[r2SCAN+rVV10 on rescaled rev-vdW-DF2 geometries] layer of atomic H on the Si-terminated MnP-type RhSi(011) surface, b < a < c, 10.1×10¹⁴ H atoms/cm² (remark: the same calculation in rev-vdW-DF2 missed its lab check on pure metals): mean adsorption energy per H atom relative to gaseous ½ H2, negative if exothermic = -0.42 eV